{"compound": "PbSiGe2", "space_group": "R3m", "method": "GGA-PBE", "remark": "without LO-TO splitting", "highest phonon wavenumber at q = 0 (without LO–TO splitting) [1/cm]": 342}
{"compound": "CoNi2Ag3", "space_group": "Cm", "method": "PET-OMat-S (machine-learned potential)", "remark": "without LO-TO splitting", "highest phonon wavenumber at q = 0 (without LO–TO splitting) [1/cm]": 216}